{"formula": "Ni_2 cluster on low-cristobalite SiO2(101) with 4.9 single silanol groups per square nanometre", "case": "lowest form found, unreacted with the surface", "xc": "r2SCAN+rVV10", "remark": "this method missed its lab check; rests on an intact structure that is metastable against reacting with the surface", "binding energy per atom relative to isolated adatoms (positive = bound) [eV]": 0.66, "adatom detachment energy (one atom, final state an isolated adatom) [eV]": 1.32, "formation energy per metal atom (reference: bulk metal) [eV]": 3.00, "average binding energy per atom of the supported cluster, free-atom reference (positive = bound) [eV]": 1.84}
{"formula": "hafnon (hafnium orthosilicate)", "case": "B substituting for Si, charge 0, spin 1/2, about Cs symmetry, nucleus: Hf with 8 O at 2.12 to 2.31 Å, 4.42 Å from the atom with the most spin", "xc": "HSE06", "spin-up minus spin-down electron count in the atom's Voronoi cell [electrons]": -0.001, "d-projected spin magnetization within the atom's PAW sphere [electrons]": -0.001}
{"formula": "W(100) substrate with a pseudomorphic Al coating", "case": "1 monolayer", "xc": "r2SCAN+rVV10", "remark": "the slab's magnetism may be an artefact", "workfunction [eV]": 3.37, "shortest distance between the first layer and substrate W atoms [Å]": 2.64, "mean Bader charge per first-layer atom [e]": 1.06, "layer-resolved Hirshfeld spin moment per atom of the top layer, absolute value [μB]": 0.00}
{"formula": "HfO2:Y,Ta (6.25 and 6.25 cat%, respectively) in the monoclinic P21/c phase", "case": "stress-free, one quasi-random Hf28Y2Ta2O64 cell", "xc": "r2SCAN+rVV10", "mean BEC of Y [e]": 3.95, "mean BEC of Hf [e]": 5.15, "mean BEC of Ta [e]": 6.20, "mean BEC of O [e]": -2.57}
{"formula": "Ca-doped polar orthorhombic Hf0.5Zr0.5O2 (Pca2₁) with Ca on 3.12% of cation sites and charge-compensating vacancies on 1.56% of O sites", "case": "(111) film at -3% biaxial strain, one quasi-random Zr16Hf15CaO63 cell, uniform polarization reversal through the tetragonal structure", "xc": "LDA", "remark": "the same calculation in r2SCAN+rVV10 missed its lab check; real films switch at far lower fields", "homogeneous-switching coercive field from the path's steepest slope, forward [MV/cm]": 9.3, "backward-switching intrinsic Ec, from the steepest gradient of the energy–polarization path [MV/cm]": 6.4}
{"formula": "gas-phase reaction e + TiCl4 → TiCl3 + Cl⁺ + 2e", "xc": "CCSD(T)//ωB97X-D3(BJ)", "remark": "not checked against measurements; some of this molecule's thresholds have a large triples correction", "0 K thermochemical limit for the reaction [eV]": 16.86}
{"formula": "one Au atom on a free-standing trigonal-prismatic (1H) NbS2 monolayer missing one S atom from its upper face", "case": "where it lands from below", "xc": "rev-vdW-DF2", "net atomic charge of Au from Bader analysis [e]": -0.36, "Hirshfeld spin population of Au, N↑ − N↓ [μB]": 0.00, "net magnetic moment (spin) [μB]": 0, "minimum Au–Nb separation [Å]": 2.77}
{"formula": "In-Ga-O in the amorphous phase (In:Ga at. ratio 2:1)", "case": "Ga atom (bonded to 4 O at 1.81 to 1.89 Å), defect-free, quenched sample 2", "xc": "HSE06 on r2SCAN geometries", "remark": "such values missed their lab check; a learned potential made the glass", "⁷¹Ga quadrupolar coupling constant C_Q [MHz]": -17.0}
{"formula": "gas-phase reaction Ag(hfac)(thf) → Ag(hfac) + THF", "case": "hfac: hexafluoroacetylacetonato, thf: tetrahydrofuran", "xc": "a collision-limit estimate on CCSD(T)//PBE0-D3(BJ)", "remark": "not checked against measurements", "log10 k∞ (s⁻¹), upper bound, 200 °C": 9.2, "log10 k∞ (s⁻¹), upper bound, 300 °C": 10.9, "log10 k∞ (s⁻¹), upper bound, 400 °C": 12.1}
{"formula": "tungsten silicide (WSi2)", "sg": "I4/mmm, tetragonal", "case": "off-center Cl on the W site", "xc": "LAK + defect scattering theory", "remark": "not checked against measurements; only the initial slope, as a whole at.% may add far less", "direction-averaged residual resistivity per atomic percent in the dilute limit [μΩ cm per at.%]": 91.9}
{"formula": "wurtzite AlN with Si replacing Al at the 180° domain wall on (21-30)", "case": "an IDB* with a kink every 2½ cells, whose step moves those kinks, charge +1, one defect per 82 Å² of wall", "xc": "PBEsol on r2SCAN+rVV10 geometries", "remark": "not checked against measurements", "domain-wall propagation barrier in the absence of the defect, at equal wall area [eV]": 0.940}
{"formula": "chlorine atom adsorbed on the clean (110) facet of GaAs", "case": "coverage 0.74 per nm²", "xc": "r2SCAN+rVV10", "remark": "this method missed its lab check", "Ead (negative values indicate attraction to the surface) [eV]": -2.72, "adsorption energy referenced to half a gas-phase Cl2 molecule [eV]": -1.41}
{"formula": "bixbyite-type In2O3(111) with 10.1 HCl per nm² adsorbed on the clean surface", "case": "1.78 nm² cell", "xc": "r2SCAN+rVV10", "remark": "a rebuilt layer, which a real surface needn't reach; from a provisional projection", "pre-modification ⟨ICOHP(O–In)⟩ over unbroken backbonds of outward-displaced surface O coordinated by 2 added H [eV]": -4.46, "average ICOHP of the intact O–In back bonds after modification for a lifted surface O atom bonded to 2 added H [eV]": -2.78}
{"formula": "hydroxylated α-Al2O3(0001) surface with 15.3 bridging OH groups per nm²", "case": "Ga atom (bonded to 3 C, and to O of the surface) of intact adsorbed GaEt3, coverage 0.73 per nm²", "xc": "PBEsol ΔSCF on r2SCAN+rVV10 geometries", "remark": "its lab check passed, but had no case like this; its calibration, in a metal, may not carry over", "Ga 2p3/2 core ionization energy (relative to the vacuum level of the surface with no adsorbate, calibrated using one experimental peak) [eV]": 1120.56}
{"formula": "the reaction CH3CO* → CH3C* + O* on Al/Co-terminated CoAl(110)", "xc": "harmonic transition-state theory on RPBE//rev-vdW-DF2", "log10 of the rate constant of the forward reaction in s⁻¹ at 200 °C": 7.5, "log10 of the rate constant of the forward reaction in s⁻¹ at 300 °C": 8.5, "log10 of the rate constant of the forward reaction in s⁻¹ at 400 °C": 9.1, "log10 of the reverse rate coefficient in s⁻¹ per surface site at 300 °C, for unit coverages of the reacting species": 1.3}
{"formula": "substrate-free brookite-type TiO2 film ((001) orientation, 6 cation layers)", "case": "indexed on a 9.2 × 5.4 × 5.1 Å cell, with 7 H2O taken up on each face per 50 Å² cell", "xc": "r2SCAN+rVV10", "remark": "not checked against measurements; some molecules are loosely bound and turn easily; sensitive to the arrangement of H; the k-mesh can miss a band edge", "E_vac − E_VBM averaged over both surfaces [eV]": 6.92, "electron affinity averaged over both surfaces [eV]": 4.12, "calculated band gap (counting any surface states) [eV]": 2.80}